Within r2SCAN with HSE06 band edges, a Li substitutional on Hg (LiHg) in Cu2HgGeSe2S2 (#5) (in the growth that favours it most) is found to have a formation energy with Fermi level in mid gap of 0.17 eV.
Within r2SCAN+rVV10 with HSE06 band edges, a C substitutional on As (CAs) in Ba2SrAs4 (#43) (site 16b at 0.08 0 0.01, in the growth that favours it most) is found to have a formation energy with Fermi level in mid gap of 3.22 eV.
An O monovacancy (VO) in In2MoO4(TeO3)2 (#14) (site 4e at 0.39 0.58 1.0, in the growth that favours it most) was studied in r2SCAN+rVV10 with HSE06 band edges (remark: further charges may be stable), where its formation energy with Fermi level in mid gap equals 0.92 eV.
Within r2SCAN with HSE06 band edges, an Al monovacancy (VAl) in GaAlO3 (#33) (site 4a at 0.19 0.16 0.41, in the growth that favours it most) is found to have a formation energy with Fermi level in mid gap of 4.04 eV.
Within r2SCAN with HSE06 band edges, a C substitutional on O (CO) in W2O3(PO4)2 (#62) (site 4c at 0.33 0.25 0.52, in the growth that favours it most) is found to have a formation energy with Fermi level in mid gap of 3.60 eV.
Within r2SCAN with HSE06 band edges, a Ge interstitial (Ge_{i}) in Sr3GeO5 (#130) (in the growth that favours it most) (remark: further charges may be stable) is found to have a formation energy with Fermi level in mid gap of 3.74 eV.
A K interstitial (K_{i}) in K4Na2Si6O15 (#15) (in the growth that favours it most) was studied in r2SCAN with HSE06 band edges (remark: further charges may be stable), where its formation energy with Fermi level in mid gap equals -0.47 eV.
Within r2SCAN+rVV10 with HSE06 band edges, an Al substitutional on Sn (AlSn) in BaAu2SnS4 (#20) (in the growth that favours it most) is found to have a formation energy with Fermi level in mid gap of 0.06 eV.
Within r2SCAN with HSE06 band edges, a Co substitutional on Mg (CoMg) in Mg2ZnP2 (#156) (site 1a at 0 0 0, in the growth that favours it most) (remark: further charges may be stable) is found to have a formation energy with Fermi level in mid gap of 1.07 eV.
Within r2SCAN+rVV10 with HSE06 band edges, a Th monovacancy (VTh) in ThNBr (#129) (in the growth that favours it most) is found to have a formation energy with Fermi level in mid gap of 5.75 eV.
Within r2SCAN with HSE06 band edges, an Er substitutional on Hg (ErHg) in Cu2HgSnSeS3 (#8) (in the growth that favours it most) is found to have a formation energy with Fermi level in mid gap of 0.97 eV.
Within r2SCAN with HSE06 band edges, a Sm substitutional on Sr (SmSr) in SrSc2(SeO3)4 (#2) (in the growth that favours it most) is found to have a formation energy with Fermi level in mid gap of 1.42 eV.
A Li substitutional on Mg (LiMg) in Mg4P6N12S (#217) (in the growth that favours it most) was studied in r2SCAN with HSE06 band edges (remark: further charges may be stable), where its formation energy with Fermi level in mid gap equals 0.20 eV.
Within r2SCAN with HSE06 band edges, a F substitutional on O (F_{O}) in GaVO4 (#12) (site 4i at 0.37 0 0.3, in the growth that favours it most) (remark: further charges may be stable) is found to have a formation energy with Fermi level in mid gap of -0.47 eV.
Within r2SCAN with HSE06 band edges, a Cl substitutional on O (ClO) in inverse spinel Mg2SnO4 (#74) (site 8h at 0 0.02 0.24, in the growth that favours it most) (remark: further charges may be stable) is found to have a formation energy with Fermi level in mid gap of 0.62 eV.
Within r2SCAN with HSE06 band edges, a Se antisite on the Si site (SeSi) in Ag2SiSe3 (#14) (in the growth that favours it most) (remark: further charges may be stable) is found to have a formation energy with Fermi level in mid gap of 1.16 eV.
A N substitutional on O (NO) in Bi12SnO20 (#197) (site 8c at 0.39 0.39 0.39, in the growth that favours it most) was studied in r2SCAN with HSE06 band edges (remark: further charges may be stable), where its formation energy with Fermi level in mid gap equals 2.88 eV.
Within r2SCAN+rVV10 with HSE06 band edges, O on Se's site in alpha-SnSe (Pnma) (in the growth that favours it most) is found to have a formation energy with Fermi level in mid gap of 0.86 eV.
An Y substitutional on Cd (YCd) in CdInAsS (#160) (in the growth that favours it most) was studied in r2SCAN+rVV10 with HSE06 band edges, where its formation energy with Fermi level in mid gap equals 1.04 eV.
N on O's site in scheelite-type KTcO4 (I41/a) (in the growth that favours it most) was studied in r2SCAN with HSE06 band edges, where its formation energy with Fermi level in mid gap equals 3.22 eV.
Al on Be's site in Be(H2PO2)2 (P41212) (in equilibrium with the phases into which the crystal would decompose) was studied in r2SCAN+rVV10 with HSE06 band edges, where its formation energy with Fermi level in mid gap equals 1.56 eV.
Within r2SCAN+rVV10 with HSE06 band edges, interstitial Se in Cd8Te7Se (F-43m) (in the growth that favours it most) is found to have a formation energy with Fermi level in mid gap of 1.48 eV.
A Ga substitutional on Ge (GaGe) in GeSb2Te4 (#160) (in the growth that favours it most) was studied in r2SCAN+rVV10 with HSE06 band edges, where its formation energy with Fermi level in mid gap equals 0.32 eV.
Within r2SCAN with HSE06 band edges, a Ge substitutional on Sb (GeSb) in Ti2Ni2GaSb (#122) (in the growth that favours it most) is found to have a formation energy with Fermi level in mid gap of 0.43 eV.